When YZnF5 (space group C2/c) is calculated with r2SCAN shifted to the HSE06 gap, the refractive index at 589 nm (along c) is 1.45, the refractive index at 589 nm (along b) is 1.45 and the refractive index at 589 nm (perpendicular to the bc plane) is 1.47.
We ran r2SCAN+U+rVV10 shifted to the HSE06 gap on PuMn<sub>2</sub>CsCl<sub>8</sub> (space group R-3, #148) and found that its refractive index at 589 nm (across c) is 1.70 and its refractive index at 589 nm (along c) is 1.71.